| Formula | System | Functional | Shortest interfacial B-Rh bond, adsorbate B to substrate Rh [Å] | Shortest interfacial C-Rh bond, adsorbate C to substrate Rh [Å] | Shortest interfacial H-Rh bond, adsorbate H to substrate Rh [Å] | Largest change in C-H bond length on adsorption [Å] | Largest change in B-C bond length on adsorption [Å] |
|---|---|---|---|---|---|---|---|
| BMe3 adsorbed on bare Rh(111) | coverage 1.01 per nm², intact | r2SCAN+rVV10 | 2.52 | 2.34 | 1.84 | 0.073 | 0.042 |